clean Si(001)-2×1, band of the bend of SiH bonded to three Si (2 modes per cell) at the reacting site after the step AsH3(g) → AsH2* + H* (at the two atoms of one dimer (bare Si and bare Si)), 2.4 nm² cell
functional: PBEsol
remark: not checked against measurements; the product may have lower forms; rough, from few k-points
infrared intensity (per cell, summed over both in-plane directions): 810 km/mol

OH-terminated α-cristobalite SiO₂(101) with 4.9 single Si-OH groups per nm², band of the bend of OH bonded to Si (mixed with the Si-O stretch of OH bonded to Si; 6 modes per cell) at the reacting site after the step O-H* + MoOCl4 → O-MoOCl3* + HCl, 1.6 nm² per periodic cell
functional: rev-vdW-DF2
remark: not checked against measurements; the product may have lower forms
infrared intensity (per cell, field normal to the surface): 110 km/mol